Computed values

ωB97M-V//ωB97X-D3(BJ) predicts that gaseous Ru(CO)2(PH3) (name: dicarbonyl(phosphine)ruthenium) has a share of the extra electron's orbital in the relaxed anion that lies outside the free atoms' occupied shells of 6 % and a root-mean-square radius of the extra electron's orbital in the relaxed anion of 2.0 Å. ωB97M-V//ωB97X-D3(BJ) predicts that gaseous AlMe2(NEt2) (name: (diethylamido)dimethylaluminium) (remark: the ion is at best metastable) has a share of the extra electron's orbital in the relaxed anion that lies outside the free atoms' occupied shells of 19 % and a root-mean-square radius of the extra electron's orbital in the relaxed anion of 2.8 Å.